Simulation summary

With r2SCAN meta-GGA, we obtain for Ba2H3I [P-3m1] a low-frequency dielectric constant of 10.7. With r2SCAN meta-GGA, we obtain for CaSn2O5 [P-1] a low-frequency dielectric constant of 14.5. With r2SCAN meta-GGA, we obtain for KNaLaTaO5 [P4/nmm] a low-frequency dielectric constant of 13.0. Calculations on Mg14FeCrO16 [Pmmm] with r²SCAN+U and HSE06 yield a low-frequency dielectric constant of 10.5. With r2SCAN meta-GGA, we obtain for lanthanum disilicate [C2/m] a low-frequency dielectric constant of 10.6. With r²SCAN and r²SCAN+rVV10, we obtain for BaCuScTe3 [Cmcm] a low-frequency dielectric constant of 19.3. Calculations on TiFeIrAl [F-43m] with r2SCAN meta-GGA yield a low-frequency dielectric constant of 44.7. Calculations on CaAg2ZrF8 [I-4] with r2SCAN meta-GGA yield a low-frequency dielectric constant of 14.2. Calculations on KCu2VS4 [Ama2] with r2SCAN meta-GGA yield a low-frequency dielectric constant of 10.5. With r2SCAN meta-GGA, we obtain for ordered Ba0.5Sr0.5ZnOSe [P3m1] a low-frequency dielectric constant of 10.9. With r²SCAN and r²SCAN+rVV10, we obtain for HgCdS2 [Pmn21] a low-frequency dielectric constant of 13.4. With r2SCAN meta-GGA, we obtain for Zn2HfO4 [C2/m] a low-frequency dielectric constant of 15.4.